RPBE//rev-vdW-DF2 predicts that Ru(OH)* + H* → Ru* + H2O* on Ru(0001) (remark: the saddle is only one stage's, and another may be higher; DFT didn't follow the whole path) has a ΔE‡ from the separately adsorbed reactants of 1.52 eV.
LDA predicts that rock-salt MgO ((111) film at -1% biaxial strain, space group R-3m, pseudocubic axes a ≤ b ≤ c) (remark: the same calculation in r2SCAN+rVV10 missed its lab check; r2SCAN+rVV10 missed a lab check of how strain shifts anatase's soft mode) has a soft TO mode frequency for E ∥ a of 429 cm-1, a soft TO mode frequency for E ∥ b of 429 cm-1, a polar soft-mode frequency ωSM along c of 429 cm-1, a relative contribution of the soft mode to the lattice dielectric constant along a of 0.67, a fraction of the b-axis ionic permittivity due to the soft mode of 0.67 and a c-axis soft-mode contribution normalized to the c-axis ionic dielectric constant of 0.67.
RPBE on r²SCAN geometries predicts that Mg replacing Nb at the peak of the γ-surface path for a 1/2[1-11] displacement on (110) in Nb (niobium) in #229 (remark: not checked against measurements) has a segregation energy at the site closest to the fault plane (negative = bound) of -0.080 eV.
r²SCAN + T-matrix and Boltzmann transport gives the Sn_In defect in InN (indium nitride) (defect charge +1, concentration 1e20 cm⁻³, carrier-phonon scattering not included) (remark: this method missed its lab check on dopants that give free carriers; the defect's scattering is probably a little low) a defect contribution to the mean phonon scattering rate at 0.5 THz of 0.0034 ns⁻¹, a defect contribution to the mean phonon scattering rate at 1 THz of 0.052 ns⁻¹, a defect contribution to the mean phonon scattering rate at 1.5 THz of 0.25 ns⁻¹, a defect contribution to the mean phonon scattering rate at 2 THz of 0.83 ns⁻¹, a defect contribution to the mean phonon scattering rate at 3 THz of 6.9 ns⁻¹ and a defect contribution to the mean phonon scattering rate at 4 THz of 8.8 ns⁻¹.
GGA-PBEsol gives NaMo6Se8 in #148 (r2SCAN-relaxed structure) a (ρ₀λ)_a, constant mean free path of 38.8 ×10⁻¹⁶ Ω m², a resistivity–mean free path product for transport along c, constant-λ approximation of 68.7 ×10⁻¹⁶ Ω m² and a ρ×λ figure of merit (constant mean free path, from the isotropic average of the conductivity tensor) of 45.4 ×10⁻¹⁶ Ω m².
r²SCAN gives breithauptite (NiSb) in P63/mmc (remark: not checked against measurements) a SF,open/SF,total of 70 %, a closed hole pocket share of the Fermi surface area of 21 % and a closed electron pocket share of the Fermi surface area of 9 %.
transition-state theory on HSE06-D3(BJ)//r²SCAN+rVV10 gives MoO2Cl2 adsorbed on a full inhibitor layer of (dimethylamino)trimethylsilane (bound by SiMe3(NMe2) + H* → SiC3H9* + C2H7N; 2.7 per nm²), less one molecule per cell, on amorphous WO3 slab with a surface OH density of 4.1 per nm², modeling the native oxide on tungsten (1.46 nm² supercell) (remark: not checked against measurements; one patch of a glass that a learned potential made; with estimated vibrations) an Arrhenius activation energy of molecular desorption at 400 °C of 0.87 eV, a log10 of the molecular desorption rate constant in s⁻¹ at 250 °C of 9.6, a log10 of the molecular desorption rate constant in s⁻¹ at 400 °C of 11.5 and a log10 of the molecular desorption rate constant in s⁻¹ at 550 °C of 12.7.
r²SCAN+rVV10//rev-vdW-DF2 gives the elementary step CCCCC* → CCC* + C2* on Al3Sc(111) with mixed Al/Sc termination (remark: the same calculation in rev-vdW-DF2 missed its lab check; the surface itself rearranges) a transition-state energy relative to the adsorbed reactant of 1.32 eV.